Formula & Case & Method & Remark & Result \\
\hline
amorphous ternary oxide containing indium and gallium in a mole ratio of 2 to 1 & O atom (bonded to 3 In and 1 Ga at 2.10 to 2.24 Å), no defects, quench #5 & HSE06 on r2SCAN geometries & such values missed their lab check; a learned potential made the glass & electric quadrupole coupling constant C_Q of the O-17 nucleus 2.75 MHz \\
amorphous ternary oxide containing gallium and zinc in a mole ratio of 1 to 1 & O atom (bonded to 2 Ga and 1 Zn at 1.84 to 1.98 Å), no defects, quench #8 & DFT (r2SCAN) & such values missed their lab check; a learned potential made the glass & electric quadrupole coupling constant C_Q of the O-17 nucleus 5.75 MHz; η (EFG) 0.47 \\
a-In–Ga–Zn–O with cation ratio In:Ga:Zn = 1:4:1 & O atom (bonded to 2 Ga; 2.91 Å from the defect) at an O vacancy (charge 0; the missing O was bonded to 2 Ga and 1 Zn; nearest metals Ga at 1.5 Å, Ga at 1.6 Å, Zn at 2.7 Å, Ga at 3.0 Å and Ga at 3.5 Å) & DFT (r2SCAN) & such values missed their lab check; a learned potential made the glass & electric quadrupole coupling constant C_Q of the O-17 nucleus -4.92 MHz; η (EFG) 0.70 \\
a-InGaZnO₄ & O atom (bonded to 2 In, 1 Ga and 1 Zn; 2.91 Å from the defect) at an O vacancy holding one H (charge -1; as H on metal; the missing O was bonded to 1 In, 1 Ga and 1 Zn; nearest metals Zn at 1.7 Å, In at 1.9 Å, Ga at 2.3 Å, Ga at 2.6 Å and Ga at 3.1 Å) & LAK on r2SCAN geometries & such values missed their lab check; a learned potential made the glass; it may ionize in a larger cell; metals trap two of the electrons, and in HSE06 such forms are almost never as stable as charge +1 & electric quadrupole coupling constant C_Q of the O-17 nucleus -1.55 MHz \\
amorphous ternary oxide containing indium and zinc in a mole ratio of 1 to 2 & O atom (bonded to 5 Zn at 2.01 to 2.20 Å), no defects, quench #3 & DFT (r2SCAN) & such values missed their lab check; a learned potential made the glass & electric quadrupole coupling constant C_Q of the O-17 nucleus 2.53 MHz; η (EFG) 0.42 \\
amorphous ternary oxide containing indium and zinc in a mole ratio of 5 to 1 & O atom (bonded to 4 In; 2.76 Å from the defect) at interstitial H (charge -1; as H on metal; nearest metals Zn at 1.7 Å, In at 1.9 Å, In at 2.3 Å, In at 3.1 Å and In at 3.4 Å) & LAK on r2SCAN geometries & such values missed their lab check; a learned potential made the glass; usually not the lowest form at this charge & electric quadrupole coupling constant C_Q of the O-17 nucleus -0.97 MHz \\
amorphous ternary oxide containing indium and zinc in a mole ratio of 1 to 5 & O atom (bonded to 4 Zn; 3.48 Å from the defect) at interstitial H (charge +1; as a hydroxyl; nearest metals Zn at 2.3 Å, Zn at 2.4 Å, Zn at 2.6 Å, Zn at 2.7 Å and Zn at 2.8 Å) & DFT (r2SCAN) & such values missed their lab check; a learned potential made the glass; includes a lasting rearrangement of the glass & electric quadrupole coupling constant C_Q of the O-17 nucleus -1.13 MHz; η (EFG) 0.57 \\
amorphous Ga-Zn oxide (Ga:Zn = 2:1) & O atom (bonded to 2 Ga and 1 Zn; 2.89 Å from the defect) at interstitial H (charge -1; as a hydroxyl; nearest metals Ga at 2.4 Å, Ga at 2.4 Å, Ga at 2.6 Å, Ga at 2.9 Å and Ga at 3.0 Å) & HSE06 on r2SCAN geometries & such values missed their lab check; a learned potential made the glass; metals trap two of the electrons; includes a lasting rearrangement of the glass & electric quadrupole coupling constant C_Q of the O-17 nucleus 4.39 MHz \\
amorphous In-Ga oxide (In:Ga = 1:5) & O atom (neighbours Ga at 1.85 Å (which has 4 O), Ga at 1.91 Å (5 O), In at 2.10 Å (5 O); 3.71 Å from the defect) at an O vacancy holding one H (charge -1; as H on metal; the missing O was bonded to 1 In and 2 Ga; nearest metals Ga at 1.7 Å, In at 1.8 Å, Ga at 2.2 Å, Ga at 3.2 Å and Ga at 3.3 Å) & DFT (r2SCAN) & such values missed their lab check; a learned potential made the glass; metals trap two of the electrons, and in HSE06 such forms are almost never as stable as charge +1; the sign means little, as η is near 1 & electric quadrupole coupling constant C_Q of the O-17 nucleus -3.50 MHz; η (EFG) 0.99 \\
amorphous ternary oxide containing gallium and zinc in a mole ratio of 1 to 2 & O atom (bonded to 1 Ga and 3 Zn; to 1 Ga and 2 Zn without the defect; 3.43 Å from the defect) at an O vacancy (charge 0; the missing O was bonded to 4 Zn; nearest metals Zn at 1.7 Å, Zn at 1.8 Å, Zn at 2.0 Å, Zn at 3.1 Å and Zn at 3.3 Å) & HSE06 on r2SCAN geometries & such values missed their lab check; a learned potential made the glass; the sign means little, as η is near 1 & electric quadrupole coupling constant C_Q of the O-17 nucleus -4.47 MHz \\
amorphous In-Ga-Zn oxide (In:Ga:Zn = 4:1:1) & O atom (bonded to 4 In; 2.75 Å from the defect) at an O vacancy holding two H (charge 0; as two H on metals; the missing O was bonded to 3 In and 1 Zn; nearest metals In at 2.2 Å, Zn at 2.2 Å, In at 2.3 Å, In at 2.5 Å and Ga at 3.2 Å) & LAK on r2SCAN geometries & such values missed their lab check; a learned potential made the glass & electric quadrupole coupling constant C_Q of the O-17 nucleus 2.67 MHz \\
amorphous Ga-Zn oxide (Ga:Zn = 5:1) & O atom (bonded to 3 Ga at 1.82 to 1.93 Å) (the higher in coupling of 2 such), defect-free, quenched sample 3 & HSE06 on r2SCAN geometries & such values missed their lab check; a learned potential made the glass & electric quadrupole coupling constant C_Q of the O-17 nucleus 5.92 MHz \\